First-principles data

An oxygen vacancy (VO) in bixbyite In$_2$O$_3$ (charge +1, spin 1/2, about C1 symmetry, nucleus: In with 6 O at 2.13 to 2.22 Å, 6.74 Å from the atom with the most spin) was studied in DD-PBE0 on HSE06 geometries (remark: probably depends on the cell's size), where its ¹¹⁵In nuclear quadrupole coupling constant equals -118 MHz and its atomic spin population (Voronoi partitioning) equals 0.008 electrons.